ωB97M-V//ωB97X-D3(BJ) predicts that the gas-phase electron-impact dissociative ionization e + CH2FCH=CH2 → H⁺ + CH2FCHCH + 2e (parent molecule: 3-fluoropropene) has a thermodynamic threshold energy at 0 K of 18.21 eV. r2SCAN-D4//ωB97X-D3(BJ) gives the gas-phase DI process e⁻ + HfF(NH3) → 2e⁻ + HfF⁺ + NH3 (remark: not checked against measurements) a thermodynamic threshold energy at 0 K of 8.01 eV. r2SCAN-D4//ωB97X-D3(BJ) predicts that the gas-phase dissociative ionization e⁻ + InMe(OtBu) → InMe + OtBu⁺ (rearranged) + 2 e⁻ (remark: not checked against measurements) has a thermodynamic threshold energy at 0 K of 7.95 eV. B2GP-PLYP-D3(BJ)//ωB97X-D3(BJ) predicts that the gas-phase dissociative ionization e⁻ + SiMe(OEt) → SiMe + OEt⁺ (rearranged) + 2 e⁻ (remark: not checked against measurements) has a thermodynamic threshold energy at 0 K of 10.99 eV. CCSD(T)//ωB97X-D3(BJ) gives the gas-phase electron–IF3 collision process yielding the IF2⁺ fragment ion, a neutral F atom and 2 free electrons (remark: not checked against measurements) a thermodynamic threshold energy at 0 K of 12.84 eV. CCSD(T)//ωB97X-D3(BJ) predicts that the gas-phase dissociative ionization e⁻ + GaH2(SiMe3) → GaH2⁺ + SiMe3 + 2 e⁻ (remark: not checked against measurements) has a thermodynamic threshold energy at 0 K of 9.98 eV. B2GP-PLYP-D3(BJ)//ωB97X-D3(BJ) predicts that the gas-phase dissociative electron attachment e⁻ + Si(CH2tBu)Cl3 → SiCl3 + CH2tBu⁻ (remark: not checked against measurements) has a thermodynamic threshold energy at 0 K of 3.78 eV. r2SCAN-D4//ωB97X-D3(BJ) gives the gas-phase dissociative ionization e⁻ + Ti(O)H2 → Ti(O)H⁺ + H + 2 e⁻ (remark: not checked against measurements) a thermodynamic threshold energy at 0 K of 10.31 eV. CCSD(T)//ωB97X-D3(BJ) gives the gas-phase dissociative ionization e⁻ + ZnH(OEt) → Zn(OEt)⁺ + H + 2 e⁻ (remark: not checked against measurements) a thermodynamic threshold energy at 0 K of 11.57 eV. PBE0-D3(BJ)//ωB97X-D3(BJ) predicts that the gas-phase dissociative electron attachment e⁻ + AlMe2Et → AlMe2⁻ + C2H5 (remark: not checked against measurements) has a thermodynamic threshold energy at 0 K of 2.33 eV. B2GP-PLYP-D3(BJ)//ωB97X-D3(BJ) predicts that the gas-phase dissociative ionization e⁻ + GaMe2(PH3) → GaMe(PH3) + CH3⁺ + 2 e⁻ (remark: not checked against measurements) has a thermodynamic threshold energy at 0 K of 11.32 eV. ωB97M-V//ωB97X-D3(BJ) predicts that the gas-phase dissociative ionization e⁻ + Ta(OMe)5 → Ta(OMe)4 + OCH3⁺ (rearranged) + 2 e⁻ (remark: not checked against measurements) has a thermodynamic threshold energy at 0 K of 11.56 eV. r2SCAN-D4//ωB97X-D3(BJ) predicts that dissociative electron attachment to gas-phase C2H5 yielding CH3CH⁻ + H (parent molecule: ethyl radical) (remark: not checked against measurements) has a thermodynamic threshold energy at 0 K of 4.24 eV. r2SCAN-D4//ωB97X-D3(BJ) gives the electron-induced dipolar dissociation of gaseous Mo(SiH3)F5 into F⁻ and rearranged Mo(SiH3)F4⁺ (remark: not checked against measurements) a thermodynamic threshold energy at 0 K of 8.30 eV. B2GP-PLYP-D3(BJ)//ωB97X-D3(BJ) gives electron-impact ion-pair formation from gas-phase CHFBr2 giving CFBr2⁺ and H⁻ (remark: not checked against measurements) a thermodynamic threshold energy at 0 K of 11.47 eV. CCSD(T)//ωB97X-D3(BJ) predicts that the gas-phase ion-pair formation e⁻ + RhMe(CO)3 → Rh(CO)3⁺ + CH3⁻ + e⁻ (remark: not checked against measurements) has a thermodynamic threshold energy at 0 K of 9.83 eV. B2GP-PLYP-D3(BJ)//ωB97X-D3(BJ) gives the gas-phase electron–PHF2 collision process yielding the PHF⁺ fragment ion, a neutral F atom and 2 free electrons (remark: not checked against measurements) a thermodynamic threshold energy at 0 K of 14.48 eV. r2SCAN-D4//ωB97X-D3(BJ) predicts that the gas-phase EI fragmentation pathway HfHCl3 + e⁻ → HfCl3 + H⁺ + 2e⁻ (remark: not checked against measurements) has a thermodynamic threshold energy at 0 K of 16.77 eV. ωB97M-V//ωB97X-D3(BJ) gives the gas-phase electron–InBr2I collision process yielding the InBr2⁺ fragment ion, a neutral I atom and 2 free electrons (remark: not checked against measurements) a thermodynamic threshold energy at 0 K of 10.32 eV. PBE0-D3(BJ)//ωB97X-D3(BJ) gives the gas-phase ion-pair formation e⁻ + BH2Me → BH2⁺ + CH3⁻ + e⁻ (remark: not checked against measurements) a thermodynamic threshold energy at 0 K of 12.92 eV. CCSD(T)//ωB97X-D3(BJ) predicts that the gas-phase ion-pair formation e⁻ + AlCl(OiPr) → AlCl⁻ + OiPr⁺ (rearranged) + e⁻ (remark: not checked against measurements) has a thermodynamic threshold energy at 0 K of 8.44 eV. CCSD(T)//ωB97X-D3(BJ) predicts that the gas-phase dissociative ionization e⁻ + BMe2(OAc) → BMe2 + OAc⁺ (rearranged) + 2 e⁻ (remark: not checked against measurements) has a thermodynamic threshold energy at 0 K of 13.43 eV. B2GP-PLYP-D3(BJ)//ωB97X-D3(BJ) predicts that the gas-phase dissociative electron attachment e⁻ + SnH(NMe2) → Sn(NMe2)⁻ + H (remark: not checked against measurements) has a thermodynamic threshold energy at 0 K of 2.04 eV. r2SCAN-D4//ωB97X-D3(BJ) gives the gas-phase dissociative ionization e⁻ + MoCl2Br2 → MoCl2Br + Br⁺ + 2 e⁻ (remark: not checked against measurements) a thermodynamic threshold energy at 0 K of 14.91 eV.